Simulation summary

a Si dangling bond (backed by two O and one Ge) with added H near the interface of SiO2 on Ge(001), 1.1 Å into the amorphous SiO2 from interface 2 | r²SCAN (remark: one site in one model; this method missed its lab check) | bond length Si-H (q = 0) 1.479 Å | Si-H stretch harmonic vibrational frequency in the 0 charge state 2232 cm-1 | fundamental Si-H stretch frequency (anharmonic), charge state 0 2165 cm-1 | harmonic Si–deuterium stretch wavenumber, q = 0 1606 cm-1 | anharmonic Si-D LVM wavenumber, q = 0 1571 cm-1
near-interfacial Si DB (three back bonds to C) with added H in a stack of SiO2 on (11-20)-face 4H-SiC, d = 0.8 Å into 4H-SiC from interface 1 | r²SCAN (remark: one site in one model; this method missed its lab check) | bond length Si-H (q = 0) 1.475 Å | Si-H stretch harmonic vibrational frequency in the 0 charge state 2265 cm-1 | fundamental Si-H stretch frequency (anharmonic), charge state 0 2200 cm-1 | harmonic Si–deuterium stretch wavenumber, q = 0 1629 cm-1 | anharmonic Si-D LVM wavenumber, q = 0 1596 cm-1
Si dangling bond (backed by two O and one Si) with added H near the interface of SiO2 on Si(001) (model 2), a-SiO2 side of interface 1, d = 0.9 Å | r²SCAN (remark: one site in one model; this method missed its lab check) | bond length Si-H (q = 0) 1.481 Å | Si-H stretch harmonic vibrational frequency in the 0 charge state 2216 cm-1 | fundamental Si-H stretch frequency (anharmonic), charge state 0 2148 cm-1 | harmonic Si–deuterium stretch wavenumber, q = 0 1594 cm-1 | anharmonic Si-D LVM wavenumber, q = 0 1559 cm-1
(Ge)(O)(Si)Si• center plus H near the interface between HfO2/SiO2 and Si0.5Ge0.5(001) epitaxially strained to Si, 0.6 Å below interface 1 on the Si0.5Ge0.5 side, top SiO2/Si0.5Ge0.5(001) interface | r²SCAN (remark: one site in one model; this method missed its lab check) | bond length Si-H (q = 0) 1.479 Å | Si-H stretch harmonic vibrational frequency in the 0 charge state 2227 cm-1 | fundamental Si-H stretch frequency (anharmonic), charge state 0 2157 cm-1 | harmonic Si–deuterium stretch wavenumber, q = 0 1603 cm-1 | anharmonic Si-D LVM wavenumber, q = 0 1566 cm-1
Si dangling bond (backed by three O) with added H near the interface of SiO2 on Si0.75Ge0.25(110) strained to Si, a-SiO2 side of interface 2, d = 4.3 Å | r²SCAN (remark: one site in one model; this method missed its lab check) | bond length Si-H (q = 0) 1.462 Å | Si-H stretch harmonic vibrational frequency in the 0 charge state 2335 cm-1 | fundamental Si-H stretch frequency (anharmonic), charge state 0 2271 cm-1 | harmonic Si–deuterium stretch wavenumber, q = 0 1680 cm-1 | anharmonic Si-D LVM wavenumber, q = 0 1647 cm-1
N vacancy with added 2 H near the interface of SiO2 on GaN(1-100), 0.5 Å from interface 1 on the GaN side | r²SCAN (remark: one site in one model; the defect moves or rebonds away from this site; this method missed its lab check) | bond length Si-H (q = +1) 1.434 Å | Si-H stretch harmonic vibrational frequency in the +1 charge state 2545 cm-1 | fundamental Si-H stretch frequency (anharmonic), charge state +1 2500 cm-1 | harmonic Si–deuterium stretch wavenumber, q = +1 1831 cm-1 | anharmonic Si-D LVM wavenumber, q = +1 1808 cm-1
Si4O5N2/Si(001) interface, Si dangling bond (backed by three Si, a model of the Pb1 centre) with added H near the interface, 1.1 Å deep in Si, measured from interface 2 | r²SCAN (remark: one site in one model; this method missed its lab check) | bond length Si-H (q = 0) 1.471 Å | Si-H stretch harmonic vibrational frequency in the 0 charge state 2298 cm-1 | fundamental Si-H stretch frequency (anharmonic), charge state 0 2238 cm-1 | harmonic Si–deuterium stretch wavenumber, q = 0 1653 cm-1 | anharmonic Si-D LVM wavenumber, q = 0 1622 cm-1